First-principles data

| formula | space group | method | cell volume per atom [Å3/atom] |
|---|---|---|---|
| SrLaAlO4 | I4mm | r2SCAN | 13 |